Within DFT-r2SCAN, an atomically thin sheet of WSe<sub>2</sub> (tungsten(IV) selenide) (2L, θ = 180°, Se atop W) is found to have a calculated energy gap of 1.5 eV. Within optB88-vdW, trigonal MoTaSe<sub>2</sub>S<sub>2</sub> (space group #156) (SL with (m, n) = (4, 4)) (remark: doubtful: it includes the strain energy of another functional's geometry) is found to have an E<sub>f</sub> of -0.9 eV per atom. trigonal ordered Hf<sub>0.5</sub>Ti<sub>0.5</sub>NbCN (space group #156) (SL with (m, n) = (1, 1)) was studied in PET-OMAD-S (machine-learned potential), where its stiffness matrix element C44 equals 95.47 GPa, its ν (Hill average) equals 0.285, its isotropic aggregate V<sub>P</sub> equals 6.971 km/s, its shear sound speed (polycrystalline) equals 3.824 km/s and its θ<sub>D</sub>^el equals 576.0 K. tetragonal ordered AgAl<sub>0.5</sub>In<sub>0.5</sub>Te<sub>2</sub> (space group #82) (SL with (m, n) = (1, 1)) was studied in MACE-MPA-0 (machine-learned potential), where its average volume per atom equals 33 A^3/atom. An atomically thin sheet of BN (boron nitride) (2L, θ = 180°, N atop B) was studied in DFT-HSE06 (remark: doubtful: the step to a band edge, which was taken from another method's bands, may not hold here), where its calculated energy gap equals 5.8 eV. Within DFT-PBEsol, MgCdZn2S4 (space group P3m1) (1 + 1 superlattice) is found to have an E<sub>f</sub> of -0.9 eV per atom. Within PET-MAD-S 1.6+D3(BJ) (machine-learned potential), a sheet of InGaTe2 (two layers, parallel, Te over Te) is found to have an adhesion energy between the two layers of 0.151 J/m2. Within PET-OMat-S (machine-learned potential), monoclinic ZnMgSrN<sub>2</sub> (space group #13) (SL with (m, n) = (2, 2)) is found to have a Voigt–Reuss–Hill shear modulus of 70.59 GPa, a VRH Young's modulus of 171.5 GPa, a ν (Hill average) of 0.215, an isotropic aggregate V<sub>P</sub> of 6.373 km/s, a shear sound speed (polycrystalline) of 3.841 km/s and a θ<sub>D</sub>^el of 521.5 K. Mg2PI (space group R3m) was studied in WC (remark: doubtful), where its hole effective mass (harmonic mean over directions) equals 0.419 m₀. monoclinic PtPdSi<sub>2</sub> (space group #11) (SL with (m, n) = (1, 1)) was studied in MACE-MPA-0 (machine-learned potential), where its average volume per atom equals 15 A^3/atom. An atomically thin sheet of GaTe (gallium(II) telluride) was studied in HSE06@PBE, where its calculated minimum direct energy gap equals 2.662 eV. CuAgPdSn (space group Pm) (1 + 1 superlattice) was studied in DFT-PBE, where its mean density of states in a window of roughly ±0.4 eV centred on E<sub>F</sub> equals 0.351 states/eV per atom.